First-principles data

monoclinic iron(III) fluoride (C2/m, No. 12)
functional: r²SCAN+U+rVV10
electric field gradient (EFG) Vzz at iron nuclei: 2.81 ×10²¹ V/m²
electric field gradient asymmetry η at the iron nucleus: 0.11

hexagonal AlHfSc (P6₃/mmc, No. 194)
functional: DFT (r2SCAN)
resistivity–mean free path product along the worst axis: 22.6 ×10⁻¹⁶ Ω m²

tetragonal Al₄AuPt₃Y₂ (P4̄m2, No. 115)
functional: DFT (r2SCAN)
number of electrons in occupied 4d states per Y atom: 1.9
centroid of the occupied Y 4d PDOS (EF = 0): -2.47 eV
number of electrons in occupied 5d states per Pt atom: 9.1
centroid of the occupied Pt 5d PDOS (EF = 0): -3.86 eV
number of electrons in occupied 5d states per Au atom: 9.6
centroid of the occupied Au 5d PDOS (EF = 0): -5.62 eV

Ba2Ga4SnGe3 (P-4m2)
functional: DFT (r2SCAN)
resistivity–mean free path product along the worst axis: 112 ×10⁻¹⁶ Ω m²

orthorhombic SbP₅O₁₄ (Pnma, No. 62)
functional: DFT (r2SCAN)
E_f: -2.11 eV atom⁻¹

orthorhombic URhCsS₃ (Cmcm, No. 63)
functional: r²SCAN+rVV10
electric field gradient (EFG) Vzz at cesium nuclei: 9.64 ×10²¹ V/m²
electric field gradient asymmetry η at the cesium nucleus: 0.33
modulus of the cesium nuclear quadrupole coupling e²Qq/h: 0.799 MHz
highest zero-field quadrupole resonance frequency of the Cs nuclei: 0.169 MHz
electric field gradient (EFG) Vzz at rhodium nuclei: -11.3 ×10²¹ V/m²
electric field gradient asymmetry η at the rhodium nucleus: 0.96

cubic Pb₂Ca₆NH (Fm3̄m, No. 225)
functional: r²SCAN shifted to the HSE06 gap
long-wavelength index of refraction: 3.56
high-frequency dielectric constant: 12.7
index of refraction at 589 nm: 3.93
lowest photon energy with direct absorption coefficient α_dir ≥ 1 μm⁻¹: 1.04 eV
theoretical absorption edge offset above Eg: 0.00 eV
lowest photon energy with direct absorption coefficient α_dir ≥ 10 μm⁻¹: 1.38 eV

TaFeCoNi (Pmmm)
functional: DFT (r2SCAN)
⟨V_Bader⟩(Ta): 12.7 Å3
⟨V_Bader⟩(Fe): 11.5 Å3
⟨V_Bader⟩(Co): 12.2 Å3
⟨V_Bader⟩(Ni): 12.2 Å3

tetragonal C₁₂H₁₆AgClN₄O₆ (P4̄2₁c, No. 114)
functional: r²SCAN+rVV10
convex hull distance ΔE_hull: 514 meV/atom
cohesive energy of the solid: 4.37 eV atom⁻¹
crystallographic density Dx: 1.79 g/cm³

SrCa4Pd5 (P4/mmm)
functional: DFT (r2SCAN)
σ_abs/V for a small spherical nanoparticle in water at λ = 400–700 nm: 37 μm²/μm³
σ_abs/V for a small spherical nanoparticle in water at λ = 700–1350 nm: 4.1 μm²/μm³

monoclinic TiMgTlBr₆ (Cc, No. 9)
functional: r²SCAN+U+rVV10
site-resolved magnetic moment (Ti): 0.89 Bohr magnetons

monoclinic C₉H₁₇NO₄ (P2₁, No. 4)
functional: hybrid DFT (HSE06)
theoretical Eg (direct): 6.81 eV
theoretical band gap in the presence of spin-orbit coupling: 6.81 eV